DFT results

formula & symmetry & system & method & remark & lattice thermal conductivity κL [W m⁻¹ K⁻¹] & lattice thermal conductivity κ_pure of isotopically pure material [W m⁻¹ K⁻¹] & lattice contribution to the thermal conductivity with 100 nm grains [W m⁻¹ K⁻¹] & thermal diffusivity α (lattice only) [mm²/s] & isochoric heat capacity Cv [MJ/(m³ K)] & anharmonic phonon linewidth as a percentage of phonon frequency (weighted by heat capacity) \\
\hline
Ru4Si3 & Pnma & at a temperature of 600 K & r2SCAN & metallic, and in good metals electrons carry most of the heat; the lattice part leaves out scattering by electrons, so may be too high & 2.0 & 2.0 & 1.8 & 0.63 & 3.16 & 5.3 \\